Simulation summary

amorphous SiO2 with 4.1 OH/nm², band of the antisymmetric Si-Cl stretch of Cl bonded to Si (one mode per cell) at the reacting site after the step O-H* + Si(nPr)Cl3 → O-Si(nPr)Cl2* + HCl, cell area 1.5 nm² | rev-vdW-DF2 (remark: not checked against measurements; one small patch, and a learned potential made the glass; the product may have lower forms) | IR intensity per cell with the field normal to the surface: 51 km/mol